Simulation summary

Within r²SCAN + T-matrix and Boltzmann transport, germanium replacing carbon in 4H-SiC (4H polytype, C(h) site, q = 0, defect concentration 1×10²⁰ cm⁻³) (remark: this method missed its lab check) is found to have a lattice thermal conductivity perpendicular to the c axis at room temperature of 190 W/m·K and a lattice thermal conductivity along the c axis at room temperature of 169 W/m·K.